Simulation summary

Compound & Space group & Functional & Result \\
\hline
BaCuMgSe3 & Cmcm & DFT (r2SCAN) & mean Bader basin volume (Ba) 26.4 Å³; mean Bader basin volume (Cu) 13.5 Å³; mean Bader basin volume (Mg) 6.2 Å³; mean Bader basin volume (Se) 33.2 Å³ \\
Ca2Au2Sn & Immm & DFT (r2SCAN) & mean Bader basin volume (Ca) 14.4 Å³; mean Bader basin volume (Au) 30.6 Å³; mean Bader basin volume (Sn) 32.6 Å³ \\
Rb3TiF6 & P-1 & r²SCAN+U & mean Bader basin volume (Rb) 26.2 Å³; mean Bader basin volume (Ti) 8.0 Å³; mean Bader basin volume (F) 16.8 Å³ \\
Y$_2$ScAl$_6$ & P6/mmm & DFT (r2SCAN) & mean Bader basin volume (Y) 16.4 Å³; mean Bader basin volume (Sc) 12.9 Å³; mean Bader basin volume (Al) 22.5 Å³ \\
Ag2BiSbTe4 & P2/m & r²SCAN+rVV10 & mean Bader basin volume (Ag) 20.9 Å³; mean Bader basin volume (Bi) 26.5 Å³; mean Bader basin volume (Sb) 25.8 Å³; mean Bader basin volume (Te) 33.4 Å³ \\
Pb$_3$Pa$_2$Se$_8$ & C2/m & r²SCAN+rVV10 & mean Bader basin volume (Pb) 25.6 Å³; mean Bader basin volume (Pa) 20.6 Å³; mean Bader basin volume (Se) 35.8 Å³ \\
Pd5CuAg4 & P4/mmm & DFT (r2SCAN) & mean Bader basin volume (Pd) 16.3 Å³; mean Bader basin volume (Cu) 10.9 Å³; mean Bader basin volume (Ag) 15.6 Å³ \\
LaScPt$_2$Zn & I$\bar{4}$m2 & DFT (r2SCAN) & mean Bader basin volume (La) 21.6 Å³; mean Bader basin volume (Sc) 11.1 Å³; mean Bader basin volume (Pt) 27.5 Å³; mean Bader basin volume (Zn) 16.4 Å³ \\